r2SCAN run on Bi3Ba4O10 (I4/mmm, #139) finished: net magnetization = 0.0 μB/atom
r2SCAN+U run on Cr2RaO6 (C2/m, #12) finished: net magnetization = 0.2 μB/atom
r2SCAN run on Al3MnTa2 (R-3m, #166) finished: net magnetization = 0.0 μB/atom
r2SCAN run on WTiB2 (Pmc21, #26) finished: net magnetization = 0.0 μB/atom
r2SCAN run on VMn2Ge3 (Cmmm) finished: net magnetization = 0.6 μB/atom
PBEsol run on Ir2Mg2Ge (Immm, #71) finished: net magnetization = 0.0 μB/atom
r2SCAN run on ScNbGaC (P-6m2) finished: net magnetization = 0.0 μB/atom
r2SCAN run on HgSrCl4 (I41/a, #88) finished: net magnetization = 0.0 μB/atom